Q: What does TASK give for a near-interface oxygen vacancy in the Al<sub>2</sub>O<sub>3</sub>/In-terminated InP(001) stack (5.8 Å into the amorphous Al2O3 from interface 1, the upper cation-terminated (001) face of InP against Al2O3, at a site bonded to 3 Al) (remark: one site in one model; shallow levels aren't counted; a nearby site is lower; a lower state of another sort isn't counted; a lower structure may be missing)?
A: The sole stable charge state within the InP band gap is 2 e.